Within r2SCAN, of the electrons alone, at long wavelengths, Sn2Zn2AsP3 (space group C2) is found to have a linear birefringence of 0.044 and an optical refractive index of 3.344.

Within HSE06 hybrid DFT, BeSnP2 (space group I-42d) is found to have a computed Eg (direct) of 1.76 eV and a computed fundamental gap including spin–orbit effects of 1.60 eV.